Simulation summary

Formula & System & Theory & Remark & Hf 4f7/2 core-level binding energy (CLBE, from the surface's pre-adsorption vacuum level, aligned to one measured peak) [eV] \\
\hline
HfO2(001) (monoclinic, clean surface) & surface Hf atom (bonded to 5 O and H, and to C of the adsorbate; 0.8 Å below the adsorbate-free surface's top heavy atom) beside intact adsorbed GaEt3, adsorbate coverage of 0.95 per nm² & PBEsol ΔSCF on r²SCAN+rVV10 geometries & its lab check passed, but had no case like this; the surface is metastable, as it has a lower form; its calibration, in a metal, may not carry over; less sure for a transition metal in a compound & 21.78 \\